DFT results

formula	symmetry	method	hole mass (harmonic mean over directions) [m_e]
MgCdZn2O4	P-42m	DFT-PBE	0.493